First-principles data

monoclinic BaB6O10 [No. 4] was studied in DFT (r2SCAN), where its volume equals 8 Å³ per atom.